DFT results

W at the Σ3 (111)[1-10] symmetric tilt grain boundary in bcc Mo (areal solute density 1.45 atoms/nm²) was studied in r2SCAN (remark: this method missed its lab check; the solute's site lies off the boundary plane), where its segregation energy from its most stable site in bulk Mo (negative if bound) (most stable site) equals 0.00 eV.